Simulation summary

RhF6* + Al* -> RhF5* + AlF* on Rh (111) | rev-vdW-DF2 (remark: this method puts whole depositions too far uphill) | reaction energy relative to isolated adsorbed species, without coadsorbate interactions -3.33 eV
breakup of surface-bound CH3CHNCH3 into an adsorbed CH3CNCH3 fragment and one hydrogen adatom on the scandium/silicon-terminated (010) face of ScSi (c the shortest axis, b the longest) | r2SCAN+rVV10//rev-vdW-DF2 (remark: not checked against measurements; the program warned about an electronic state) | reaction energy relative to isolated adsorbed species, without coadsorbate interactions -0.01 eV